DFT results

According to GGA-PBEsol, the neutral francium vacancy (V(Fr)) in F3 Fr1 Sr1 in Pm-3m (relative to the pure elements, supercell of 35 atoms) has a formation energy of 6.0 eV.
According to PET-OMat-S (machine-learned potential), neutral silicon on the germanium site (Si(Ge)) in Ge1 In2 O7 Si1 in Cm (relative to the pure elements, supercell of 44 atoms) has a formation energy of -3.4 eV.
At the GGA-PBEsol level, a neutral Ti-on-Mo antisite (next to 2 Co, 10 Mo and 2 Ti) in TiMo6Co in C2/m (24-atom cell, from the pure elements) shows a formation energy of -0.6 eV.
At the MACE-MPA-0 (machine-learned potential) level, a neutral V vacancy (site 1 of 3) in V6MoFe in P4/mmm (32-atom cell, from the pure elements) shows a formation energy of 2.1 eV.
At the HSE06 level, the neutral vanadium vacancy (Vac(V)) (next to 12 V and 2 Zn) in V8 Zn1 in I4/mmm (Zn-rich environment, 27 atoms per supercell) (remark: doubtful: it includes the strain energy of another functional's geometry) shows a formation energy of 2.6 eV.
At the r²SCAN level, a neutral N interstitial in Sc4AuSeS2 in P2/m (32-atom cell, from the pure elements) shows a formation energy of -0.4 eV.
At the HSE06 level, the neutral titanium vacancy (V(Ti)) (site 1 of 2) in C5 O1 Ti6 in C2/m (relative to the pure elements, supercell of 36 atoms) (remark: doubtful: it includes the strain energy of another functional's geometry) shows a formation energy of 7.3 eV.
According to SevenNet-0 (machine-learned potential), a neutral O vacancy (site 1 of 2) in YGe2TaO8 in I-4m2 (36-atom cell, from the pure elements) has a formation energy of 3.2 eV.
At the r²SCAN+D3(BJ)-ATM level, neutral iridium on the tin site (Ir(Sn)) (4-fold site) in Ir4 Sn3 Sr2 Zn1 in P-4m2 (relative to the pure elements, supercell of 30 atoms) shows a formation energy of 1.4 eV.
At the HSE06+D3(BJ) level, neutral tellurium on the sulfur site (Te(S)) (site 2 of 2) in Mo3 S3 Se1 Te2 in Cm (relative to the pure elements, supercell of 36 atoms) (remark: doubtful: it includes the strain energy of another functional's geometry) shows a formation energy of 1.1 eV.
At the LDA level, a neutral Ge vacancy (4-fold site) in Ba2Pd4AuGe3 in P-4m2 (30-atom cell, from the pure elements) (remark: doubtful: it includes the strain energy of another functional's geometry) shows a formation energy of 1.0 eV.
At the r²SCAN+SOC level, the neutral strontium vacancy (V(Sr)) in Au3 Ga6 Sr2 in P31m (relative to the pure elements, supercell of 33 atoms) (remark: doubtful: it includes the strain energy of another functional's geometry) shows a formation energy of 3.4 eV.
At the HSE06 level, the neutral scandium vacancy (V(Sc)) in Mg2 O6 Sc1 Ta1 in R3 (relative to the pure elements, supercell of 40 atoms) shows a formation energy of 13.9 eV.
At the r²SCAN level, a neutral Ti vacancy in TiIr5 in Cmmm (36-atom cell, Ir-rich) shows a formation energy of 2.2 eV.
According to r²SCAN, a neutral Cu interstitial in BaMnS2O8 in R-3 (36-atom cell, from the pure elements) has a formation energy of 4.7 eV.
At the r²SCAN+rVV10 level, a neutral O vacancy (site 6 of 9) in La2Y2Sc2O9 in Cm (30-atom cell, from the pure elements) shows a formation energy of 6.6 eV.